Formula  System  Method  Remark  Smallest-magnitude principal value of the ¹⁷⁷Hf hyperfine tensor [MHz]  ¹⁷⁷Hf A-tensor eigenvalue of intermediate magnitude [MHz]  Largest-magnitude principal value of the ¹⁷⁷Hf hyperfine tensor [MHz]
monoclinic hafnium dioxide  copper interstitial paired with scandium substituting for hafnium, charge -1, spin 1/2, about C1 symmetry, nucleus: Hf with 7 O at 2.09 to 2.30 Å and 1 Cu at 2.58 Å, 2.58 Å from the atom with the most spin  HSE06  hardly checked against measurements for such a metal; this charge is never the stable one; the orbital term is left out, and may be large; the isotropic part lacks core polarization  19.0  22.6  46.4